DFT results

Formula & Symmetry & System & Functional & Remark & Result \\
\hline
CH₂N adsorbed on tetragonal MoSi₂(110) with mixed Mo/Si termination & - & - & optB88-vdW//rev-vdW-DF2 & the same calculation in rev-vdW-DF2 missed its lab check & formation energy referenced to gas-phase CH₄, NH₃ and H₂ 0.41 eV \\
gaseous SiMeBr3 & - & name: tribromo(methyl)silane & B2GP-PLYP-D3(BJ)//ωB97X-D3(BJ) & not checked against measurements & vertical ionization energy 10.38 eV; adiabatic ionization energy (AIE) 10.01 eV; EA_adiab 0.72 eV; vertical electron detachment energy of the anion 2.51 eV \\
(Y + V)-doped rutile TiO₂ (8-f.u. cell, Ti sites substituted with 1 Y and 1 V) & - & most stable of the configurations tested, unstressed, monoclinic Cm & r2SCAN+rVV10 & not checked against measurements; functionals give different forms of the rutile cell & computed E_gap 2.25 eV \\
gas-phase dissociation AlMe(NHMe) → AlMe + NHMe & - & - & CCSD(T)//ωB97X-D3(BJ) & not checked against measurements & bond dissociation energy (BDE) at 0 K 2.65 eV \\
the gas-phase dissociative ionization e⁻ + SnBrI3 → SnBrI2⁺ + I + 2 e⁻ & - & - & r2SCAN-D4//ωB97X-D3(BJ) & not checked against measurements & thermochemical onset at 0 K 10.13 eV \\
alpha-quartz SiO2 & P3221 & As on O's site, net spin 1 μB at charge 0 and 0 μB at charge -1 & HISS + one-dimensional multiphonon theory with HSE06 coupling & a lower state was found; depends on where the coupling is taken; such values missed their lab check badly, and real capture can be far faster & electron capture cross-section σ_n at room temperature via direct multiphonon emission, defect charge q = 0 before capture 8.4e-23 cm² \\
RuH₂ + Cl⁺ + 2e⁻ channel in the electron ionization of gas-phase RuH₂Cl & - & - & CCSD(T)//ωB97X-D3(BJ) & not checked against measurements; a species has a lower, rearranged form & thermochemical onset at 0 K 16.30 eV \\
Mo((CH3)3CNH)N adsorbed on Mo/N-terminated β-Mo2N(001) & - & - & rev-vdW-DF2 & this method missed its lab check & formation energy taking Mo(s), CH₄(g), NH₃(g) and H₂(g) as the reference states 1.97 eV \\
PtO_ads → Pt_ads + O_ads on the (111) surface of platinum & - & - & RPBE//rev-vdW-DF2 & this method puts whole depositions too far uphill & reaction energy for separately adsorbed reactants and products 0.44 eV \\
amorphous InGaZnO4 (cooled at 3 K/ps) & - & O atom (bonded to 1 In, 1 Ga and 1 Zn; 2.75 Å from the defect) at interstitial H (charge -1; as a hydroxyl; nearest metals Zn at 2.2 Å, In at 2.6 Å, Ga at 2.6 Å, In at 2.7 Å and In at 2.8 Å) & r²SCAN & such values missed their lab check; a learned potential made the glass; metals trap two of the electrons, and in HSE06 such forms are almost never as stable as charge +1; includes a lasting rearrangement of the glass & ¹⁷O QCC (C_Q) 4.10 MHz; EFG tensor asymmetry 0.62 \\
CoH(PF₃)₂* → CoH(PF₃)* + PF₃* on Co/Si-terminated CoSi(100) & - & - & r2SCAN+rVV10//rev-vdW-DF2 & this method puts whole depositions too far uphill; the slab's lower magnetic state isn't used & reaction energy for separately adsorbed reactants and products -0.26 eV \\
GaAs & #216 & tensile loading in the [111] direction, uniaxial stress state & r²SCAN & - & dilatation at 1% applied strain in tension 0.7 %; dilatation at 2.5% applied strain in tension 1.7 %; dilatation at 5% applied strain in tension 3.5 %; dilatation at 7.5% applied strain in tension 5.4 %; dilatation at 10% applied strain in tension 7.5 %; dilatation at 12.5% applied strain in tension 9.6 % \\